Q: What does MACE-MPA-0 (machine-learned potential) give for a neutral cobalt antisite on the nickel site (CoNi) in CoNiSi4 [R-3m] (24-atom cell, from the pure elements)?
A: The defect formation energy is -0.4 eV.

Q: What does SCAN give for the neutral arsenic vacancy (VAs) in chalcopyrite magnesium silicon arsenide (32-atom cell, from the pure elements) (remark: doubtful: it includes the strain energy of another functional's geometry)?
A: The defect formation energy is 3.2 eV.

Q: What does PET-OMat-S (machine-learned potential) give for a neutral Au vacancy in AuCuSn2 [P-6m2] (32-atom cell, from the pure elements)?
A: The defect formation energy is 1.0 eV.

Task: estimate the MACE-MPA-0 (machine-learned potential) result for neutral hydrogen at an interstitial site (H_i) in Cl6Cs5Rb [P-3m1] (36-atom cell, from the pure elements).
Answer: defect formation energy 1.7 eV